First-principles data

Task: estimate the HSE result for Br8CdCu4Hg [Amm2].
Answer: calculated direct band gap 1.889 eV

Q: What does HSEsol give for Nb6C [P-31m]?
A: The calculated energy gap is 0.0 eV.

Q: What does r²SCAN give for O4PdPtRb2 [C2] (C2 ordering)?
A: The V/N is 22 Å³ per atom.

Q: What does HSE06+D3(BJ) give for C4O6 [P21/c] (remark: doubtful: it includes the strain energy of another functional's geometry)?
A: The formation energy is -0.7 eV per atom.

Q: What does GGA-PBEsol give for Hg8SeTe7 [Pmm2]?
A: The formation energy is -0.1 eV per atom.

Task: estimate the SevenNet-l3i5 (machine-learned potential) result for Al5As2NSb2 [Cm] (under 0.5 GPa).
Answer: V/N 23 Å³ per atom

Q: What does GGA-PBEsol give for Cd2O5U [C2/c] (+2% equibiaxial strain in (001)) (remark: without LO-TO splitting)?
A: The highest-frequency Γ mode without LO–TO splitting is 697 cm-1.

Task: estimate the HSE06+D3 result for Xe [P63/mmc] (at 8 GPa).
Answer: V/N 37 Å³ per atom

Task: estimate the HSE result for Al7GaP2As6 [Pmm2].
Answer: calculated energy gap 2.0 eV

Q: What does PBEsol+DMFT give for Au2CoMg3 [P4/mmm]?
A: The maximum PM-phase persistent d-shell moment is 0.482 μB, the maximum short-time (τ = 0) d-shell moment is 1.368 μB and the quasiparticle mass enhancement is 1.571.

Task: estimate the MACE-MPA-0 (machine-learned potential) result for Cs3K3Sb2 [R-3m].
Answer: isotropic shear modulus μ (Hill approximation) 2.08 GPa, Hill-averaged Young's modulus 5.68 GPa, elastic stiffness c11 10.68 GPa, elastic stiffness c12 5.23 GPa, elastic stiffness c13 3.66 GPa and elastic stiffness c33 18.09 GPa

Task: estimate the HSE result for B5SbAs4 [R3m] (remark: doubtful: it includes the strain energy of another functional's geometry).
Answer: formation energy 0.0 eV per atom